First-principles data

Q: What does HISS+SOC give for a thin film exposing the (100) face of Al₂Au₂Sr (about 9 Å thick (on the ordered crystal's own axes), with Ge for the outermost Al) (remark: doubtful)?
A: The N(E) within ~0.2 eV of EF is 0.407 states/eV per atom.